Calculated properties

With PBEsol+SOC, we obtain for Cs2KCrF6 (Fm-3m) a total magnetic moment per atom of 0.30 μB/atom.